First-principles data

At the LDA level, TiSiN2O (Cc, monoclinic) shows a mean distance from the Ti site to its 4 nearest neighbours of 1.872 Å.